First-principles data

Hg1 Pd1 S2 in P2_1/c by DD-r2SCANH with spin-orbit coupling -> theoretical E_gap 1.35 eV
defect chalcopyrite HgGa2Se4 in I-4 by DD-r2SCANH with spin-orbit coupling -> theoretical E_gap 1.97 eV; vs measured: band gap = 1.95 eV (defect chalcopyrite, 298 K)
CuV2O6 (copper metavanadate) in P-1 by hybrid DFT (HSE06) -> theoretical E_gap 3.32 eV
Br2 F1 Hf1 in C2/m by hybrid DFT (HSE06) -> theoretical E_gap 1.62 eV